In2PSb in Cm by MS2 => mean density of states in a window of roughly ±0.2 eV centred on E_F 0.411 states/eV per atom
La₂MgIn₉ intermetallic in P3̄m1, no. 164, under biaxial strain of -3% in the (0001) plane by PET-OMat-S (machine-learned potential) => mean atomic volume 25.9 Å3/atom